Computed values

According to r2SCAN meta-GGA, a monoclinic aluminum niobate(010) slab (outermost layer AlNbO₄, subsurface AlNbO₄) has a surface energy per unit area of 1.12 J m⁻².
According to r2SCAN meta-GGA, a Ca₅Ag₂Ga(001) slab (space group I4/mcm, no. 140) (outermost layer half a plane of Ga, subsurface 2 Ca) has a surface energy per unit area of 0.67 J m⁻².
According to r2SCAN meta-GGA, a Zr₃NbC₄(011̄2) slab (space group R3̄m, no. 166) (outermost layer half a plane of C, subsurface half a plane of Zr, half a plane of C and ZrNb) has a surface energy per unit area of 2.90 J m⁻².
At the r2SCAN meta-GGA level, the (011) surface of In(SeO₃)(OH) (space group P1̄, no. 2) (outermost layer SeO (out of SeO₂), subsurface O, O (out of SeO₂) and InO) shows a surface energy per unit area of 0.40 J m⁻².
According to r2SCAN+rVV10, a Ba₂MnPd₃Sb₄(112) slab (space group P4̄m2, no. 115) (outermost layer PdSb, subsurface Ba₂MnPdSb₂) has a surface energy per unit area of 0.86 J m⁻².
At the r2SCAN+U level, a Ca₃MnFe₂O₈(100) slab (space group P2₁, no. 4) (outermost layer 2 O, subsurface O) shows a surface energy per unit area of 1.42 J m⁻².
According to r2SCAN meta-GGA, a Ca₄P₂O(001) slab (space group I4/mmm, no. 139) (outermost layer Ca, subsurface P) has a surface energy per unit area of 0.71 J m⁻².
At the r2SCAN meta-GGA level, a LuTiSi(001) slab (space group P4/nmm, no. 129) (outermost layer Lu, subsurface Si) shows a surface energy per unit area of 1.01 J m⁻².
At the r2SCAN+rVV10 level, a CsCu₃S₂(0001) slab (space group P3̄m1, no. 164) (outermost layer half a plane of Cs, subsurface S) shows a surface energy per unit area of 0.34 J m⁻².
At the r2SCAN+rVV10 level, the (150) surface of SnS (tin monosulfide) (space group Cmc2₁, no. 36) (outermost layer S, subsurface Sn and S) shows a surface energy per unit area of 0.47 J m⁻².
According to r2SCAN meta-GGA, a FeRh₂Se₄(201̄) slab (space group C2/m, no. 12) (outermost layer Se, subsurface Rh, Se and Fe) has a surface energy per unit area of 0.49 J m⁻².
At the r2SCAN meta-GGA level, a TiAuIn(110) slab (space group F4̄3m, no. 216) (outermost layer TiAuIn, subsurface TiAuIn) shows a surface energy per unit area of 1.68 J m⁻².
According to r2SCAN meta-GGA, the (10-10) surface of Mn3CrS6 (space group R-3) (ending in Mn3CrS6 over Mn3CrS6) has a surface energy per unit area of 0.69 J m⁻².
At the r2SCAN meta-GGA level, a Ba₆In₅N(101̄1) slab (space group R3̄c, no. 167) (outermost layer half a plane of N, subsurface In) shows a surface energy per unit area of 0.59 J m⁻².
At the r2SCAN meta-GGA level, a BaSr₅O₆(131) slab (space group C2/m, no. 12) (outermost layer BaSr₅O₆, subsurface BaSr₅O₆) shows a surface energy per unit area of 0.57 J m⁻².
At the r2SCAN+rVV10 level, a K₂SnBi(100) slab (space group Pbcm, no. 57) (outermost layer K, subsurface Bi) shows a surface energy per unit area of 0.39 J m⁻².
At the r2SCAN meta-GGA level, the (21̄1̄6) surface of Li₈PbO₆ (octalithium plumbate) (space group R3̄, no. 148) (outermost layer O, subsurface Li₃O₂) shows a surface energy per unit area of 0.92 J m⁻².
According to r2SCAN meta-GGA, a CuIn₂AsS₂(001) slab (space group I4̄m2, no. 119) (outermost layer half a plane of Cu, subsurface S) has a surface energy per unit area of 0.27 J m⁻².
At the r2SCAN meta-GGA level, a θ-dinickel silicide(0001) slab (space group P6₃/mmc, no. 194) (outermost layer half a plane of Ni, subsurface NiSi) shows a surface energy per unit area of 2.01 J m⁻².
At the r2SCAN meta-GGA level, a Sr₃Ta₂O₈(110) slab (space group C2/c, no. 15) (outermost layer SrO₂, subsurface O) shows a surface energy per unit area of 0.61 J m⁻².
At the r2SCAN meta-GGA level, the (110) surface of La₂Zr₂O₇ (lanthanum zirconate) (space group C2/m, no. 12) (outermost layer O, subsurface O and La) shows a surface energy per unit area of 1.01 J m⁻².
According to r2SCAN meta-GGA, a BaPdAuIn₂(100) slab (space group P4/nmm, no. 129) (outermost layer BaPdAuIn₂, subsurface BaPdAuIn₂) has a surface energy per unit area of 0.75 J m⁻².
At the r2SCAN meta-GGA level, an A15 Mo₃Ga(100) slab (outermost layer half a plane of Mo, subsurface Mo₂Ga) shows a surface energy per unit area of 2.79 J m⁻².
At the r2SCAN meta-GGA level, a melilite-type Dy₂Be₂GeO₇(101) slab (outermost layer Dy, subsurface O) shows a surface energy per unit area of 1.70 J m⁻².
According to r2SCAN meta-GGA, an alpha-yttrium trialuminide(101̄1) slab (outermost layer 2 Al, subsurface Y) has a surface energy per unit area of 1.38 J m⁻².
According to r2SCAN meta-GGA, the (001) surface of LiDyP₄O₁₂ (lithium dysprosium tetraphosphate) (space group C2/c, no. 15) (outermost layer O, subsurface 2 O) has a surface energy per unit area of 0.78 J m⁻².
At the r2SCAN meta-GGA level, the (11-20) surface of BaTa2O3(PO4)2 (space group R-3m) (ending in half a plane of O over BaTa2O5P2) shows a surface energy per unit area of 1.25 J m⁻².
According to r2SCAN meta-GGA, the (010) surface of YCuO3 (space group Pbcm) (ending in YO2 over Cu) has a surface energy per unit area of 1.21 J m⁻².
At the r2SCAN meta-GGA level, a RuP₃O₉(011̄) slab (space group P1̄, no. 2) (outermost layer O, subsurface P) shows a surface energy per unit area of 0.81 J m⁻².
According to r2SCAN meta-GGA, a β-BaCu₂S₂(101) slab (outermost layer S, subsurface Cu) has a surface energy per unit area of 0.62 J m⁻².
According to r2SCAN meta-GGA, a LaPd₂O₄(001) slab (space group I4₁/a, no. 88) (outermost layer half a plane of La, subsurface 2 O) has a surface energy per unit area of 1.84 J m⁻².
At the r2SCAN meta-GGA level, a Ta₃B₄(112) slab (space group Immm, no. 71) (outermost layer B, subsurface TaB) shows a surface energy per unit area of 2.74 J m⁻².